Relaxed structures from a DFT study of interstitial H near the interface of SiO2 on the polar faces of Al0.25Ga0.75N

They can include metastable forms and reference structures, such as a clean host or a free molecule. Learned potentials proposed many of the starting structures, and made any amorphous part.

A periodic cell (Al40Ga118H13N150O146Si66, net moment 1 μB), relaxed in HSE06:
533
Lattice="11.0371 11.4701 0 -11.9201 11.4701 0 0.8757 -0.6175 24.9292" pbc="T T T"
N 2.301 8.836 0.444
N -2.985 7.176 0.493
N -9.176 8.836 0.457
N -3.424 18.646 0.493
N -6.853 11.062 0.601
N 4.628 11.067 0.588
N -2.075 4.155 0.692
N 3.296 5.713 0.719
N 0.157 6.44 0.705
N -6.056 7.93 0.699
N 5.424 7.93 0.688
N -2.515 15.623 0.693
N -5.675 16.354 0.743
N 2.854 17.184 0.73
N -0.279 17.913 0.718
N 5.798 16.36 0.753
N -1.105 1.132 0.942
N 1.038 3.392 0.862
N -0.719 9.561 0.854
N -3.693 10.318 0.858
N 7.785 10.318 0.857
N -10.035 11.882 0.879
N 1.444 11.879 0.877
N -1.546 12.601 0.941
N -4.693 13.37 0.88
N 6.784 13.373 0.878
N 0.595 14.86 0.861
N -1.161 21.032 0.855
N -7.785 14.163 0.964
N 3.693 14.162 0.96
Ga -1.184 7.71 1.236
Ga -7.384 9.298 1.225
Ga 4.097 9.303 1.203
Ga -1.625 19.181 1.24
Ga -0.323 4.696 1.344
Ga -3.449 5.405 1.254
Ga 1.918 7.028 1.255
Ga -4.258 8.508 1.314
Ga 7.218 8.508 1.313
Al -10.423 10.063 1.288
Al 1.058 10.059 1.29
Ga -8.172 12.317 1.324
Ga 3.307 12.316 1.319
Ga -0.764 16.165 1.347
Ga -3.889 16.874 1.253
Ga 1.481 18.501 1.275
Ga -2.465 2.392 1.414
Ga 2.791 3.975 1.437
Al 5.025 6.166 1.365
Al -1.989 10.852 1.444
Al 9.489 10.853 1.444
Ga -5.125 11.551 1.36
Ga 6.353 11.553 1.357
Ga -2.906 13.861 1.415
Ga 2.348 15.441 1.434
Al 4.579 17.641 1.383
Al 0.595 1.653 1.466
Al 0.154 13.12 1.465
Ga -6.009 14.638 1.507
Ga 5.468 14.639 1.508
N -3.443 5.45 3.244
N 1.948 7.007 3.232
N -1.208 7.721 3.215
N -7.371 9.228 3.226
N 4.114 9.252 3.195
N 1.11 9.977 3.208
N -3.878 16.918 3.243
N -1.646 19.19 3.218
N 0.663 21.453 3.206
N 0.63 1.646 3.329
N -0.311 4.688 3.289
N 5.028 6.199 3.257
N -4.319 8.484 3.261
N 7.154 8.481 3.263
N -2.031 10.793 3.316
N 9.445 10.793 3.316
N -5.143 11.557 3.309
N 6.337 11.561 3.307
N -8.191 12.327 3.295
N 3.287 12.329 3.291
N 0.189 13.112 3.328
N -0.747 16.16 3.291
N 4.566 17.689 3.283
N 1.532 18.484 3.261
N 2.812 4.008 3.371
N -2.943 13.875 3.357
N 8.534 13.876 3.356
N -6.006 14.672 3.418
N 5.47 14.677 3.419
N 2.368 15.469 3.366
Ga 1.034 3.441 3.947
Ga -2.087 4.21 3.926
Al 3.27 5.772 3.909
Ga 0.158 6.48 3.871
Ga -2.966 7.222 3.895
Al -6.054 7.989 3.867
Al 5.406 7.982 3.861
Al 2.4 8.745 3.878
Ga -0.69 9.498 3.862
Ga -3.816 10.272 3.917
Ga 7.659 10.271 3.916
Ga -6.903 11.021 3.921
Ga 4.577 11.027 3.915
Ga -9.967 11.799 3.879
Ga 1.513 11.794 3.877
Ga -1.592 12.592 3.93
Ga 9.885 12.594 3.929
Ga -7.796 14.131 3.949
Ga 3.682 14.128 3.949
Ga 0.591 14.906 3.948
Ga -2.525 15.68 3.927
Al -5.592 16.441 3.918
Al 5.88 16.447 3.922
Al 2.822 17.221 3.911
Ga -0.276 17.952 3.876
Ga -3.409 18.692 3.895
Al 1.944 20.229 3.885
Ga -1.136 20.97 3.863
Ga -4.707 13.341 3.971
Ga 6.771 13.344 3.971
H 3.701 7.514 4.762
N 3.233 5.743 5.833
N 0.187 6.452 5.849
N -2.954 7.247 5.848
N -6.061 8.026 5.779
N 5.432 8.031 5.796
N 2.396 8.749 5.831
N -0.705 9.513 5.811
N -9.98 11.81 5.824
N 1.498 11.813 5.824
N -5.591 16.443 5.816
N 5.886 16.444 5.817
N 2.794 17.227 5.814
N -3.391 18.716 5.848
N 1.965 20.209 5.812
N -1.142 20.983 5.811
N 0.995 3.442 5.879
N -2.036 4.215 5.873
N -3.855 10.309 5.874
N 7.627 10.311 5.874
N -6.878 11.007 5.886
N 4.6 11.009 5.884
N -1.599 12.583 5.865
N 9.879 12.583 5.864
N -4.726 13.309 5.906
N 6.752 13.31 5.905
N -7.803 14.117 5.889
N 3.674 14.12 5.888
N 0.556 14.916 5.878
N -2.476 15.685 5.873
N -0.252 17.922 5.851
Al 1.922 6.979 6.433
Al -7.333 9.254 6.448
Ga -2.048 10.782 6.445
Ga 9.435 10.782 6.444
Al 1.489 18.453 6.42
Ga 0.617 1.621 6.468
Ga 2.779 3.944 6.46
Al -0.294 4.696 6.451
Ga -3.398 5.465 6.515
Ga 5.021 6.242 6.513
Ga -1.175 7.744 6.457
Ga -4.302 8.507 6.494
Ga 7.194 8.512 6.503
Al 4.148 9.262 6.461
Ga 1.045 10.044 6.459
Al -5.153 11.557 6.482
Al 6.327 11.558 6.482
Ga -8.219 12.308 6.477
Ga 3.259 12.312 6.477
Ga 0.176 13.095 6.469
Ga -2.936 13.868 6.454
Ga 8.542 13.868 6.454
Ga -6.021 14.657 6.487
Ga 5.457 14.659 6.486
Ga 2.341 15.43 6.453
Al -0.734 16.168 6.451
Ga -3.837 16.934 6.515
Ga 4.572 17.719 6.498
Ga -1.612 19.214 6.457
Ga 0.617 21.502 6.452
N -0.294 4.667 8.335
N 1.93 6.961 8.332
N -0.735 16.138 8.335
N 1.491 18.432 8.324
N 0.65 1.577 8.412
N 2.811 3.916 8.394
N -1.201 7.771 8.404
N -7.298 9.231 8.361
N 4.181 9.233 8.369
N -10.411 10.093 8.417
N 1.065 10.096 8.423
N -2.039 10.767 8.381
N 9.441 10.767 8.381
N -5.159 11.577 8.378
N 6.32 11.577 8.378
N -8.246 12.354 8.432
N 3.232 12.355 8.432
N 0.209 13.049 8.412
N -2.941 13.855 8.373
N 8.538 13.855 8.373
N -6.053 14.699 8.441
N 5.426 14.699 8.44
N 2.37 15.39 8.388
N -1.641 19.241 8.403
N -3.442 5.444 8.467
N 5.064 6.245 8.501
N -4.343 8.482 8.459
N 7.139 8.482 8.465
N -3.883 16.914 8.468
N 4.622 17.717 8.492
Ga 0.115 6.462 8.937
Ga 2.382 8.764 8.912
Al -7.801 14.145 8.938
Al 3.677 14.147 8.935
Ga -0.322 17.933 8.933
Ga 1.943 20.232 8.909
Ga 1.032 3.389 9.033
Ga -2.062 4.165 9.013
Ga 3.279 5.681 9.029
Ga -3.819 10.282 8.996
Ga 7.661 10.285 8.999
Ga -6.915 11.039 9.019
Ga 4.564 11.043 9.024
Al -9.964 11.839 9.039
Al 1.515 11.842 9.042
Ga -1.609 12.572 8.966
Ga 9.869 12.571 8.966
Ga -4.71 13.379 9.017
Ga 6.768 13.38 9.017
Ga 0.592 14.861 9.03
Ga -2.502 15.635 9.013
Ga 2.838 17.154 9.025
Ga -2.964 7.24 9.1
Al -6.054 8.007 9.146
Ga -0.703 9.537 9.072
Al -5.596 16.42 9.137
Al 5.88 16.422 9.132
Ga -3.403 18.709 9.103
Ga -1.142 21.007 9.069
Al 5.427 8.008 9.151
N 2.36 8.689 10.847
N -7.832 14.193 10.775
N 3.646 14.195 10.772
N 1.919 20.158 10.845
N -2.044 4.105 10.923
N 0.155 6.487 10.859
N -3.783 10.291 10.913
N 7.696 10.292 10.915
N -1.62 12.586 10.868
N 9.859 12.586 10.868
N -2.485 15.575 10.923
N -0.285 17.957 10.856
N 0.992 3.308 10.977
N 3.205 5.722 11.011
N -2.943 7.242 11.04
N -6.947 11.02 11.008
N 4.532 11.022 11.011
N -9.93 11.856 10.99
N 1.55 11.857 10.993
N -4.664 13.384 10.966
N 6.814 13.384 10.966
N 0.551 14.779 10.975
N 2.764 17.193 11.008
N -3.384 18.711 11.043
N -6.134 8.078 11.137
N 5.345 8.078 11.14
N -0.652 9.579 11.07
N -5.605 16.4 11.097
N 5.874 16.401 11.094
N -1.093 21.049 11.069
Al 1.877 6.953 11.162
Al 1.436 18.423 11.162
Al 0.547 1.538 11.546
Ga -0.281 4.672 11.517
Ga -2.046 10.832 11.534
Ga 9.434 10.832 11.533
Ga -5.126 11.582 11.511
Ga 6.354 11.583 11.514
Ga -8.121 12.465 11.479
Ga 3.359 12.468 11.484
Al 0.106 13.01 11.547
Al -2.897 13.838 11.542
Al 8.582 13.838 11.542
Ga -0.722 16.142 11.515
Ga 2.748 3.89 11.644
Ga -10.303 10.048 11.554
Ga 1.174 10.049 11.555
Ga -6.098 14.549 11.575
Ga 5.38 14.551 11.571
Ga 2.307 15.362 11.641
Ga -3.317 5.406 11.657
Ga -1.147 7.737 11.733
Ga -4.259 8.542 11.676
Ga 7.22 8.542 11.679
Al -7.536 9.332 11.651
Al 3.942 9.333 11.654
Ga -3.758 16.875 11.659
Ga -1.586 19.207 11.732
Ga 4.973 6.216 11.796
Ga 4.532 17.687 11.793
O -6.839 13.468 13.032
O 4.637 13.468 13.029
O -8.783 9.719 13.106
O 2.696 9.718 13.108
O 0.234 0.943 13.16
H 2.801 3.78 13.167
O -0.207 12.416 13.161
O -2.603 13.605 13.232
O 8.877 13.605 13.232
H 2.361 15.253 13.165
O -0.098 5.146 13.252
H -0.939 7.85 13.252
O -4.985 11.399 13.28
O 6.495 11.401 13.283
O -0.54 16.616 13.25
H -1.376 19.321 13.25
O -2.784 5.254 13.373
O -3.95 8.92 13.442
O 7.528 8.921 13.445
O -3.226 16.723 13.375
O 4.976 6.057 13.624
O 4.532 17.526 13.621
O -2.397 11.044 13.714
O 9.081 11.043 13.717
Si -1.621 12.553 13.94
Si 9.858 12.552 13.94
Si -3.98 10.412 14.026
Si 7.499 10.413 14.029
Si -1.397 5.236 14.184
Si -1.838 16.706 14.184
Si -6.712 13.745 14.643
Si 4.765 13.745 14.64
O 3.274 7.693 14.664
Si -8.471 9.274 14.688
Si 3.007 9.273 14.689
O 2.833 19.164 14.661
O -5.541 14.887 14.785
O 5.938 14.885 14.782
O -7.091 10.049 14.931
O 4.387 10.048 14.931
Si 4.142 6.352 14.969
Si 3.699 17.823 14.966
O -8.187 14.178 15.148
O 3.291 14.179 15.145
O -1.311 4 15.216
O 3.003 5.218 15.235
O -1.39 6.546 15.172
O -1.752 15.47 15.216
O 2.56 16.69 15.234
O -1.831 18.016 15.172
O -0.844 1.457 15.473
O -4.553 10.478 15.549
O -1.287 12.926 15.473
O 6.924 10.479 15.551
O -6.303 12.487 15.555
O 5.173 12.487 15.553
O 1.16 3.228 15.682
O 0.718 14.697 15.681
Si 2.692 3.742 15.82
O -9.602 9.549 15.812
O 1.875 9.548 15.812
Si 2.249 15.212 15.818
O -3.726 5.579 15.898
Si -6.096 10.92 15.855
Si 5.381 10.921 15.856
O -4.167 17.05 15.899
Si -0.405 2.947 16
Si -0.847 14.416 16
Si -4.795 15.537 16.077
Si 6.682 15.536 16.074
O -6.429 6.559 16.333
O 5.05 6.559 16.336
Si -2.533 6.657 16.29
Si -2.973 18.128 16.29
O -2.842 8.253 16.529
O 8.639 8.253 16.528
O -0.564 9.646 16.652
O -3.776 14.474 16.739
O 7.702 14.474 16.738
O -1.003 21.116 16.652
Si 0.964 9.389 17.16
O -5.983 15.727 17.164
O 5.493 15.728 17.161
Si 0.525 20.86 17.161
O 2.973 3.788 17.388
Si -2.01 9.381 17.357
Si 9.471 9.381 17.356
O -6.562 10.576 17.355
O 4.912 10.579 17.355
O 2.531 15.257 17.386
O -0.851 3.045 17.566
O -2.875 10.728 17.637
O 8.608 10.729 17.636
O -1.291 14.514 17.566
Si 5.592 5.753 17.671
O -2.014 6.166 17.742
Si 5.149 17.224 17.668
O -2.454 17.637 17.743
O 1.077 7.935 17.914
O 0.639 19.405 17.914
Si -2.403 2.957 18.072
Si -2.843 14.427 18.073
O -10.046 10.534 18.23
O 1.431 10.535 18.228
O -4.559 6.268 18.495
O 6.921 6.268 18.498
Si 3.128 4.605 18.748
O 4.387 5.628 18.73
Si 2.687 16.075 18.746
O 3.945 17.1 18.727
Si -3.048 5.767 18.923
O -1.603 8.905 18.853
Si -6.537 11.012 18.909
Si 4.942 11.012 18.91
O -3.034 13.049 18.87
O 8.444 13.05 18.869
Si -3.488 17.237 18.924
O -2.043 20.375 18.853
O 1.826 5.537 18.974
Si -3.444 11.502 18.966
Si 8.036 11.502 18.964
O 1.384 17.007 18.973
O -2.891 4.155 19.063
O -7.427 12.357 19.111
O 4.054 12.358 19.117
O -3.33 15.625 19.064
O -5.014 11.399 19.192
O 6.466 11.397 19.188
Si 1.382 7.062 19.274
Si 0.943 18.532 19.274
O 3.389 3.423 19.805
O -7.026 9.727 19.79
O 4.454 9.727 19.789
Si -10.23 11.089 19.756
Si 1.247 11.091 19.753
O 2.949 14.895 19.804
O 2.11 1.165 19.965
O 2.611 7.805 20.009
O 1.666 12.637 19.961
O 2.173 19.273 20.01
Si -8.33 13.317 20.074
Si 3.146 13.319 20.074
Si -1.52 9.836 20.185
Si 9.959 9.836 20.185
O -0.282 10.861 20.178
O 11.197 10.861 20.179
O -2.569 6.486 20.282
O 0.099 6.889 20.27
O -2.81 10.783 20.273
O 8.669 10.783 20.271
O -3.008 17.955 20.283
O -0.34 18.361 20.271
Si -8.205 9.098 20.714
Si 3.272 9.099 20.712
O -9.333 10.25 20.8
O 2.146 10.254 20.797
Si -1.293 7.121 21.053
Si -1.732 18.591 21.053
O -1.434 8.712 21.322
O -1.875 20.183 21.322
O -7.572 13.356 21.494
O 3.898 13.36 21.499
O -6.129 11.215 22.107
O 5.356 11.223 22.099
O -7.838 8.653 22.238
O 3.639 8.656 22.237
O -1.385 6.462 22.562
Si -6.672 12.632 22.599
Si 4.804 12.634 22.598
O -1.821 17.933 22.563
O 5.362 4.197 23.23
O -5.331 8.639 23.181
O 6.148 8.64 23.172
O 4.92 15.679 23.234
O -0.001 4.284 23.29
O 2.764 4.707 23.345
O 1.562 7.312 23.254
O -0.438 15.758 23.298
O 1.125 18.783 23.263
O -1.265 1.919 23.392
O -2.695 4.101 23.395
O -4.078 6.259 23.408
O -5.48 13.412 23.375
O -1.704 13.391 23.39
O 5.991 13.419 23.377
O -3.132 15.571 23.391
O 2.323 16.175 23.356
O -4.514 17.728 23.4
O 1.554 0.873 23.523
O 4.687 6.611 23.546
Ga -5.453 10.377 23.541
Ga 6.032 10.379 23.53
O 1.112 12.346 23.525
O -2.745 8.332 23.58
O 8.736 8.33 23.58
Si 2.704 8.38 23.552
O -1.137 10.347 23.645
O 10.346 10.345 23.648
O -3.71 10.907 23.594
O 7.775 10.906 23.587
O 4.238 18.088 23.561
Si 2.271 19.848 23.559
Ga 1.2 5.569 23.681
Si -2.522 6.747 23.683
O -9.45 9.864 23.686
O 2.018 9.865 23.678
O -7.789 12.135 23.742
O 3.689 12.127 23.739
Ga -4.895 15.185 23.725
Ga 6.58 15.19 23.731
Ga 0.761 17.042 23.692
Si -2.96 18.216 23.682
Si -1.265 3.462 23.804
Si 4.214 5.078 23.847
Si 6.157 7.237 23.842
Si -1.704 14.933 23.805
Ga -0.192 0.59 23.891
Si -5.325 7.237 23.854
Ga -0.634 12.061 23.89
Si 3.771 16.552 23.859
Si -2.609 9.854 24.02
Si 8.873 9.853 24.019
Si 2.283 11.413 24.048
Si -9.192 11.415 24.051
H 1.945 2.754 24.768
H 0.103 9.044 24.765
H -3.854 12.722 24.786
H 7.624 12.726 24.784
H 1.498 14.222 24.767
H -0.34 20.514 24.766
H -6.819 13.582 24.881
H 4.665 13.581 24.877
